DFT results

amorphous HfO2 with 6.7 OH per nm², reaction [C4H7O2]* + HfCp(NMe2)3 → NMe2* + [C4H7O2]Hf(C5H5)(NMe2)2* (HfCp(NMe2)3 = (cyclopentadienyl)tris(dimethylamido)hafnium) at a full inhibitor layer of butanoic acid (bound by nPrCOOH + OH* → C4H7O2* + H2O; 5.0 per nm²), 1.19 nm² cell by r2SCAN+rVV10 (remark: not checked against measurements; from a constrained structure, not a true saddle; one patch of a glass that a learned potential made) → apparent activation energy relative to the separated reactants 3.23 eV, E<sub>a</sub> from the adsorbed state 4.01 eV
[Sr(OH)(H<sub>2</sub>O)<sub>7</sub>]⁺ in aqueous solution, distorted square antiprismatic, singlet by ωB97M-V/SMD//B3LYP-D4 with no outer waters → HOMO energy -10.048 eV, E(LUMO) (may correspond to a diffuse state) 0.330 eV, solvation free energy (continuum model) -336.2 kJ/mol, dipole moment about the center of mass 9.95 D